Computed values

Task: estimate the PBEsol result for a RuAl bicrystal (CsCl structure type) with Ru atoms replaced by Ni at its Σ9 (221)[1-10] symmetric tilt boundary (solute coverage of 1.25 nm⁻²) (remark: not checked against measurements; the solute's site lies off the boundary plane).
Answer: energy of segregation from the same kind of site in bulk RuAl to the most stable site (negative if bound) -0.04 eV